DFT results

With r2SCAN + T-matrix and Boltzmann transport, we obtain for an Ag(Si) center in β-SiC (neutral defect with 3 unpaired electrons, concentration 1 × 10²⁰ cm⁻³) (remark: this method missed its lab check; leaves out scattering by the defect's spin or reorientation) a mean phonon-defect scattering rate (2 THz) of 1.2 ns⁻¹, a mean phonon-defect scattering rate (3 THz) of 27 ns⁻¹, a mean phonon-defect scattering rate (4 THz) of 670 ns⁻¹, a mean phonon-defect scattering rate (6 THz) of 49 ns⁻¹, a mean phonon-defect scattering rate (8 THz) of 69 ns⁻¹ and a mean phonon-defect scattering rate (12 THz) of 99 ns⁻¹.
Calculations on a C(Mg) center in rock-salt MgO (charge state +2, off-center C, free-carrier scattering neglected, defect concentration 1×10²⁰ cm⁻³) with HSE06 (partly with r2SCAN force constants) + T-matrix and Boltzmann transport (remark: the same calculation in r2SCAN missed its lab check on dopants that give free carriers; the defect's scattering is probably a little low) yield a mean phonon-defect scattering rate (2 THz) of 4.3 ns⁻¹, a mean phonon-defect scattering rate (3 THz) of 18 ns⁻¹, a mean phonon-defect scattering rate (4 THz) of 45 ns⁻¹, a mean phonon-defect scattering rate (6 THz) of 230 ns⁻¹, a mean phonon-defect scattering rate (8 THz) of 260 ns⁻¹ and a mean phonon-defect scattering rate (12 THz) of 280 ns⁻¹.